DFT results

Co5Al (P-62m), -2% biaxial strain in the (0001) plane | r²SCAN | near-Fermi-level density of states (DOS, window half-width ≈ 0.2 eV) 0.682 states/eV per atom | spin polarization ratio near the Fermi energy -56.73 % | maximum local spin moment 1.801 Bohr magnetons
Ta₉Cu (No. 65) | GGA-PBEsol | near-Fermi-level density of states (DOS, window half-width ≈ 0.2 eV) 1.195 states/eV per atom